amorphous InGaZnO4 of low density (5.24 g/cm³), In atom (bonded to 5 O; 2.64 Å from the defect) at interstitial H (charge +1; as a hydroxyl; nearest metals In at 2.6 Å, Zn at 2.7 Å, Zn at 2.7 Å, Zn at 2.7 Å and Ga at 3.3 Å) by DFT (r2SCAN) (remark: such values missed their lab check, which had only other elements; a learned potential made the glass) → QCC C_Q for In-115 212 MHz, ηQ 0.79